Calculations on the band of the symmetric N-H stretch of weakly hydrogen-bonded NH2 bonded to Si (4 modes per cell) at the reacting site before the step N-H* + SiMe3(NMe2) → N-SiMe2(NMe2)* + CH4 on β-Si3N4(0001) with 6.0 NH2/nm² and 6.0 NH/nm² (1.5 nm² supercell) with DFT-PBEsol (remark: such values missed their lab check in r2SCAN+rVV10) yield a harmonic freq. (intensity-weighted avg.) of 3367 cm-1.
Calculations on N on O's site next to P on Si's site in alpha-quartz SiO2 [P3221] (charge 0, C1 symmetry, local vibrational mode: the 2nd highest of 3, mostly of atoms other than the defect's N and P, in a phonon gap) with DFT (r2SCAN) (remark: its lab check passed, but had no case like this) yield a harmonic vibrational wavenumber of 1020 cm-1 and a ¹⁸O-labelled mode wavenumber in the harmonic approximation (label replacing one ¹⁶O at 1.58 Å from the P of the defect) of 992 cm-1.
Calculations on the band of the symmetric N-H stretch of NH2 bonded to Si (the lower in wavenumber of 2 such; one mode per cell) at the reacting site after the step N-H* + MoO2Cl2 → N-MoO2Cl* + HCl on 2×1-reconstructed (100) face of silicon with each row consisting of identically oriented NH2–Si–Si–H dimers (1.2 nm² supercell) with r²SCAN+rVV10 (remark: the product may have lower forms) yield an ω_harm of 3458 cm-1, a Morse-estimated fundamental ν_01 of 3299 cm-1 and a harmonic vibrational frequency upon H-to-D isotopic substitution of 2500 cm-1.
With PBEsol at r²SCAN's lattice, we obtain for Zr on Hf's site next to interstitial N in monoclinic HfO2 [P21/c] (charge +3, C1 symmetry, local vibrational mode: the highest of 2) (remark: its lab check passed, but had no case like this; the structure may be metastable in r2SCAN) a harmonic vibrational frequency (96-site supercell, single k-point) of 1009 cm-1.